{"formula": "V_O–N complex near the a-HfO2/a-InGa3Zn2O8 interface", "case": "0.2 Å deep in a-HfO2, measured from interface 1", "xc": "HSE06", "remark": "one site in one model", "length of the N atom's shortest bond, to O (charge state +4) [Å]": 1.293, "intrinsic atomic orbital (IAO) charge of the N atom (charge state +4) [e]": 0.09, "largest Hirshfeld spin of one atom, on N (charge state +4) [μB]": 0.46}